| crystal | case | theory | remark | transition-state energy of a proton's move on adsorption (relative to the separated reactants) [eV] |
|---|---|---|---|---|
| AlN(0001) with a mixed 3:1 NH2:NH3 termination, one group on every top Al atom | reaction N-H* + MoF6 → N-MoF5* + HF, A = 1.00 nm² per cell | optB88-vdW//r²SCAN+rVV10 | r2SCAN+rVV10 missed its lab check on barriers; a lower path may exist; a proton moves first, over the path's highest saddle; the polar slab has an unscreened field | 0.08 |